Simulation summary

Q: What does r²SCAN give for the point defect P_Se (site 1 of 2) in CdSe (space group Pmmn) (substitution level 1/12)?
A: The substitution energy E_sub is 2.21 eV.

Task: estimate the HSE06 result for a (110)-oriented surface of ordered In0.5Ga0.5Sb (space group Pmc2_1) (7.7 Å thick).
Answer: electron affinity (EA) 3.74 eV

Q: What does PET-OMAD-S (machine-learned potential) give for TiPSe (space group Immm)?
A: The incompressibility is 108 GPa.

Q: What does PBEsol give for a (010)-oriented surface of AgCuGeSe3 (space group Cc) (6.0 Å thick)?
A: The γ_surf is 0.33 J/m2.

Q: What does r²SCAN give for ordered Ba0.5Ca0.5RhGe (space group P4mm)?
A: The lattice parameter along the a axis is 4.163 Å and the lattice parameter c is 8.511 Å.

Q: What does vdW-DF3-opt1 give for pyrochlore iridate Y2Ir2O7?
A: The density of states within about 0.4 eV of the Fermi energy is 0.428 states/eV per atom.

Task: estimate the LDA result for a (11-20)-oriented surface of NaCrSe2 (space group R3m) (9.3 Å thick).
Answer: net magnetic moment μ 0.75 Bohr magnetons per atom

Q: What does r²SCAN give for the (110) surface of Co2V2O7 (space group C2/m) (9.8 Å film)?
A: The γ_surf is 0.54 J/m2.

Q: What does r²SCAN give for W3Al8 (space group C2/m)?
A: The lattice parameter along the a axis is 9.111 Å, the b is 3.658 Å, the lattice parameter c is 10.02 Å, the theoretical density is 7.774 g/cm3, the ⟨d_NN⟩ is 2.629 Å and the ∠(a, c) of the conventional cell is 101.0 degrees.

Task: estimate the r²SCAN+D3(BJ)-ATM result for a (010)-oriented surface of TiNb2Mo3 (space group Cmm2) (9.0 Å thick).
Answer: density of states within about 0.2 eV of the Fermi energy 1.126 states/eV per atom

Q: What does r²SCAN give for MoPd3Rh5 (space group Imm2)?
A: The calculated band gap is 0.00 eV.

Q: What does r²SCAN give for the point defect F_O (site 1 of 2) in K2Zn3O4 (space group C2/c) (substitution level 1/16)?
A: The lattice parameter along the a axis is 14.78 Å, the b is 6.393 Å, the lattice parameter c is 5.817 Å and the relative change in mean atomic volume is 2.360 %.

Q: What does GAM give for HfAgGe2 (space group P4/nmm)?
A: The density of states within about 0.4 eV of the Fermi energy is 0.374 states/eV per atom.

Q: What does HSE06 give for La6InPb2 (space group P-62m)?
A: The average volume per atom is 34.5 Å³ per atom.

Q: What does PBEsol give for the neutral point defect V_Pt (next to 1 Ge and 11 Pt) in Pt5Ge (space group C2/m) (periodic cell with 36 atoms)?
A: The density of states within about 0.4 eV of the Fermi energy is 0.793 states/eV per atom.

Task: estimate the r²SCAN+D3(BJ)-ATM result for ordered Mg1.5Zn0.5GaPN4 (space group P1).
Answer: electron effective mass 0.32 m_e

Q: What does PET-OMat-S (machine-learned potential) give for a neutral B vacancy (9-fold site) in TaW2B4 (space group Immm) (35-atom cell, from the pure elements)?
A: The defect formation enthalpy ΔH_f is 0.47 eV.

Q: What does PBEsol give for Zr3RhPd2Al3 (space group P-62m)?
A: The min. optical phonon freq. at Γ (imag. as negative) is 108.5 cm-1.

Q: What does PBEsol give for Ti6Fe3CoZn2 (space group I4mm)?
A: The density of states within about 0.4 eV of the Fermi energy is 0.779 states/eV per atom, the spin polarization near the Fermi level is 9.59 % and the maximum spin magnetic moment on a single atom is 0.582 μ_B.

Task: estimate the HSE06 result for a (010)-oriented surface of Ca2Ir2InSn3 (space group Cm) (8.7 Å thick).
Answer: calculated band gap 0.00 eV

Task: estimate the HSE03 result for MnCo3B2 (space group Fmm2).
Answer: calculated band gap 0.00 eV

Task: estimate the PET-MAD-S 1.6 (machine-learned potential) result for CaLaCuGa (space group F-43m).
Answer: ΔH_f -0.35 eV atom⁻¹

Q: What does PBEsol give for Ge substituting for Co in a sheet of CoAlCl6 (1 in 4) (remark: doubtful)?
A: The substitution energy E_sub is -0.01 eV.

Q: What does HSE06 give for a (010)-oriented surface of Ge3SiC (space group Cm) (5.5 Å thick)?
A: The calculated direct gap E_g,dir is 0.656 eV.

Q: What does r²SCAN give for a (10-10)-oriented surface of Hf3Ti3GeSi2 (space group P-62m) (18.1 Å thick)?
A: The WF is 3.88 eV.

Task: estimate the r²SCAN result for the point defect Sc_Zr in ordered BaZr0.5Ti0.5O3 (space group Fm-3m) (substitution level 1/4) (remark: doubtful).
Answer: net μ_spin per cell 0.331 μ_B and maximum spin magnetic moment on a single atom 0.032 μ_B

Task: estimate the vdW-DF-cx result for Ga5Al2N7 (space group Imm2) (remark: doubtful: it includes the strain energy of another functional's geometry).
Answer: ΔH_f -0.90 eV atom⁻¹

Q: What does PBEsol give for the point defect P_C in Ti2VCN2 (space group I4mm) (substitution level 1/5)?
A: The substitution energy E_sub is 2.20 eV.

Task: estimate the r²SCAN+rVV10+SOC result for the point defect Cd_Al (13-fold site) in LaIr2PdAl4 (space group R-3m) (substitution level 1/16).
Answer: density of states within about 0.4 eV of the Fermi energy 0.380 states/eV per atom

Q: What does PBEsol give for CdSnO3 (space group P2_1/m)?
A: The min. optical phonon freq. at Γ (imag. as negative) is 51.25 cm-1.

Q: What does PBEsol give for the point defect As_Se in ZnGa2Se4 (space group P-42m) (substitution level 1/16)?
A: The net μ_spin per cell is 1 μ_B and the maximum spin magnetic moment on a single atom is 0.333 μ_B.

Task: estimate the r²SCAN result for a (110)-oriented surface of SrBiBS4 (space group C2/m) (11.2 Å thick).
Answer: VBM depth below vacuum 5.62 eV